substitutional yttrium on an nickel site in a-Ni50Ta50, mean value over the sites sampled; r2SCAN (remark: this method missed its lab check; a learned potential made the glass; some hops differ from the host atom's; only 1 site gave a value; sites were chosen for an easy hop of the host's atom); ΔQ relative to Ni self-diffusion (ΔE_m − E_b, vacancy mechanism, E_b > 0 for attraction) -1.92 eV
Ga on Ni's site in amorphous Ni60Nb40, mean over sites; PBEsol on r²SCAN geometries (remark: the same calculation in r2SCAN missed its lab check; a learned potential made the glass; only 2 sites gave a value; sites were chosen for an easy hop of the host's atom); ΔQ relative to Ni self-diffusion (ΔE_m − E_b, vacancy mechanism, E_b > 0 for attraction) -0.35 eV
B on Ni's site in amorphous Ni55W45, mean over sites; RPBE on r²SCAN geometries (remark: the same calculation in r2SCAN missed its lab check; a learned potential made the glass; some hops differ from the host atom's; only 2 sites gave a value; sites were chosen for an easy hop of the host's atom); ΔQ relative to Ni self-diffusion (ΔE_m − E_b, vacancy mechanism, E_b > 0 for attraction) -0.49 eV
substitutional yttrium on an nickel site in a-Ni50Zr50, mean value over the sites sampled; r2SCAN (remark: this method missed its lab check; a learned potential made the glass; only 1 site gave a value; sites were chosen for an easy hop of the host's atom); ΔQ relative to Ni self-diffusion (ΔE_m − E_b, vacancy mechanism, E_b > 0 for attraction) -0.63 eV